Computed values

transition-state theory with Eckart tunneling on CCSD(T)//ωB97X-D3(BJ) gives the protonolysis reaction WCl6(g) + PH3(g) → W(PH2)Cl5(g) + HCl(g) (remark: the same calculation in ωB97M-V missed its lab check on rates; its basis overbinds saddles with such heavy atoms, so the barrier is probably too low) a log10 of the high-pressure-limit rate constant (cm³ molecule⁻¹ s⁻¹) at 100 °C of -30.2, a log10 of the high-pressure-limit rate constant (cm³ molecule⁻¹ s⁻¹) at 200 °C of -26.6, a log10 of the high-pressure-limit rate constant (cm³ molecule⁻¹ s⁻¹) at 300 °C of -24.1 and a log10 of the high-pressure-limit rate constant (cm³ molecule⁻¹ s⁻¹) at 400 °C of -22.3.

DD-r²SCAN predicts that Hf on Ge's site next to a vacancy of Ge in α-quartz GeO2 (P3121) (in its lowest form at each charge) (remark: not checked against measurements) has an Ω_rel at q = 0 of -19.9 Å³, a slope of the defect formation energy versus biaxial strain in the (001) plane (tensile positive) for charge state 0 of 143 meV/%, a rate of change of the formation energy with uniaxial-stress tensile strain along [100], q = 0, lowest value over orientations of -18 meV/% and a strain sensitivity of the defect formation energy under [100] uniaxial tensile stress, signed maximum over orientations (q = 0) of 120 meV/%.